DFT results

When boron subarsenide (B6As) is calculated with r2SCAN+rVV10, the density is 3.61 g/cm³, the energy above competing phases is -178 meV/atom and the cohesive energy is 6.05 eV/atom. In the lab, it shows a density of 3.58 g/cm³ (rhombohedral).
We ran Boltzmann transport at a constant relaxation time (r2SCAN's bands fitted to HSE06's, with spin-orbit coupling) on HgS in Pnma (temperature: 600, bands: hse06, doping: 19) and found that its Seebeck coefficient with 10¹⁹ electrons per cm³ at 600 K from the bands alone is -443 μV/K, its conductivity mass with 10¹⁹ electrons per cm³ at 600 K is 0.47 mₑ, its complexity factor with 10¹⁹ electrons per cm³ at 600 K is 6.2, its peak power factor with electrons at 600 K for 10 fs is 50.1 μW/(cm K²), its peak power factor with electrons at 600 K for 10 fs along the best axis is 86.3 μW/(cm K²) and its ratio of the best axis's peak power factor with electrons at 600 K to the worst axis's at that doping is 13.4.
When Sc8CO7 in Fm-3m is calculated with r2SCAN, the volume is 11 Å³/atom.
When Al2Tc2HfSc3 in Pn-3m is calculated with r2SCAN, the formation energy is -0.4 eV/atom.
When Bi2CaTe4 in R-3m is calculated with r2SCAN+rVV10, the density is 6.67 g/cm³, the energy above competing phases is 23 meV/atom and the cohesive energy is 3.19 eV/atom.
We ran r2SCAN+rVV10 on SnPt2SiSe2 in R3 and found that its density is 10.03 g/cm³, its energy above competing phases is 63 meV/atom and its cohesive energy is 4.95 eV/atom.
When cubic CdO2 in Pa-3 is calculated with PBEsol, the net magnetic moment is 0.0 μB/atom.
We ran r2SCAN on Zr3SiO8 in I-42m and found that its largest coupling of a shear thickness vibration is 85.5 %.